| Crystal | Case | Method | Remark | Result |
|---|---|---|---|---|
| gaseous Co(MeCp)(CO)⁺ | quartet, cation of: carbonyl(methylcyclopentadienyl)cobalt | ωB97M-V//ωB97X-D3(BJ) | the doublet is spin-contaminated, so the true gap may differ much; a ground state's spin is unsure | doublet–quartet electronic energy gap (ED − EQ) 0.09 eV |
| gaseous RuFCl2 | name: dichlorofluororuthenium | B2GP-PLYP-D3(BJ)//ωB97X-D3(BJ) | an electronic state is unsure | doublet–quartet electronic energy gap (ED − EQ) 0.42 eV |
| gaseous FeI2(CO)2⁺ | quartet, rearranged, cation of: dicarbonyldiiodoiron | PBE0-D3(BJ)//ωB97X-D3(BJ) | the doublet is spin-contaminated, so the true gap may differ much | doublet–quartet electronic energy gap (ED − EQ) 0.44 eV |
| gaseous Rh(dmae)⁻ | quartet, anion of: (2-dimethylaminoethoxo)rhodium | ωB97M-V//ωB97X-D3(BJ) | the doublet is spin-contaminated, so the true gap may differ much; a ground state's spin is unsure | doublet–quartet electronic energy gap (ED − EQ) 0.07 eV |
| gaseous Co(EtCp)⁻ | quartet, anion of: (ethylcyclopentadienyl)cobalt | PBE0-D3(BJ)//ωB97X-D3(BJ) | the doublet is spin-contaminated, so the true gap may differ much | doublet–quartet electronic energy gap (ED − EQ) 0.28 eV |
| gaseous Fe(C2H4)(CO)3⁺ | quartet, cation of: tricarbonyl(ethylene)iron | PBE0-D3(BJ)//ωB97X-D3(BJ) | a ground state's spin is unsure | doublet–quartet electronic energy gap (ED − EQ) 0.06 eV |
| gaseous RuI(CO) | name: carbonyliodoruthenium | B2GP-PLYP-D3(BJ)//ωB97X-D3(BJ) | a ground state's spin is unsure | doublet–quartet electronic energy gap (ED − EQ) -0.02 eV |
| gaseous RhOBr⁻ | quartet, anion of: bromooxorhodium | B2GP-PLYP-D3(BJ)//ωB97X-D3(BJ) | the doublet is spin-contaminated, so the true gap may differ much | doublet–quartet electronic energy gap (ED − EQ) 0.32 eV |
| gaseous Re(OH)2 | name: dihydroxorhenium | B2GP-PLYP-D3(BJ)//ωB97X-D3(BJ) | a ground state's spin is unsure | doublet–quartet electronic energy gap (ED − EQ) 0.00 eV; ΔE(quartet → sextet) excluding zero-point energy 0.28 eV |
| gaseous NbO(OMe)⁻ | quartet, anion of: methoxooxoniobium | PBE0-D3(BJ)//ωB97X-D3(BJ) | the doublet is spin-contaminated, so the true gap may differ much; a ground state's spin is unsure | doublet–quartet electronic energy gap (ED − EQ) 0.21 eV |
| gaseous IrMeF3 | name: trifluoro(methyl)iridium | r2SCAN-D4//ωB97X-D3(BJ) | a ground state's spin is unsure | doublet–quartet electronic energy gap (ED − EQ) 0.27 eV |
| gaseous WOS⁻ | quartet, anion of: oxosulfidotungsten | ωB97M-V//ωB97X-D3(BJ) | the doublet is spin-contaminated, so the true gap may differ much | doublet–quartet electronic energy gap (ED − EQ) 0.15 eV |
| gaseous RhCl⁺ | quartet, cation of: rhodium monochloride | B2GP-PLYP-D3(BJ)//ωB97X-D3(BJ) | the doublet is spin-contaminated, so the true gap may differ much | doublet–quartet electronic energy gap (ED − EQ) 0.43 eV |
| gaseous MoF2(OH) | name: difluoro(hydroxo)molybdenum | ωB97M-V//ωB97X-D3(BJ) | the doublet is spin-contaminated, so the true gap may differ much | doublet–quartet electronic energy gap (ED − EQ) 0.56 eV |
| gaseous ZrCp2⁻ | quartet, anion of: bis(cyclopentadienyl)zirconium | PBE0-D3(BJ)//ωB97X-D3(BJ) | - | doublet–quartet electronic energy gap (ED − EQ) 0.36 eV |
| gaseous RuH2Cl2⁺ | quartet, rearranged, cation of: dichlorodihydridoruthenium | ωB97M-V//ωB97X-D3(BJ) | - | doublet–quartet electronic energy gap (ED − EQ) 0.47 eV |
| gaseous FeBr(CO)2 | name: bromodicarbonyliron | ωB97M-V//ωB97X-D3(BJ) | a ground state's spin is unsure | doublet–quartet electronic energy gap (ED − EQ) 0.43 eV |
| gaseous RhFCl2⁺ | quartet, cation of: dichlorofluororhodium | ωB97M-V//ωB97X-D3(BJ) | a ground state's spin is unsure | doublet–quartet electronic energy gap (ED − EQ) 0.14 eV |
| gaseous TaEt⁻ | quartet, anion of: ethyltantalum | ωB97M-V//ωB97X-D3(BJ) | the doublet is spin-contaminated, so the true gap may differ much | doublet–quartet electronic energy gap (ED − EQ) 0.51 eV |
| gaseous Cr(CO)2⁻ | quartet, anion of: dicarbonylchromium | r2SCAN-D4//ωB97X-D3(BJ) | the doublet is spin-contaminated, so the true gap may differ much; a ground state's spin is unsure | doublet–quartet electronic energy gap (ED − EQ) 0.18 eV |
| gaseous Mo(acac)2⁺ | quartet, cation of: bis(acetylacetonato)molybdenum | PBE0-D3(BJ)//ωB97X-D3(BJ) | - | doublet–quartet electronic energy gap (ED − EQ) 0.56 eV |
| gaseous Nb(NtBu)H⁻ | quartet, anion of: (tert-butylimido)hydridoniobium | B2GP-PLYP-D3(BJ)//ωB97X-D3(BJ) | the doublet is spin-contaminated, so the true gap may differ much; a ground state's spin is unsure | doublet–quartet electronic energy gap (ED − EQ) 0.00 eV |
| gaseous Mo(NtBu)Br2⁻ | quartet, anion of: dibromo(tert-butylimido)molybdenum | r2SCAN-D4//ωB97X-D3(BJ) | a ground state's spin is unsure | doublet–quartet electronic energy gap (ED − EQ) 0.11 eV |
| gaseous IrF3(NH2) | name: amidotrifluoroiridium | r2SCAN-D4//ωB97X-D3(BJ) | - | doublet–quartet electronic energy gap (ED − EQ) 0.39 eV |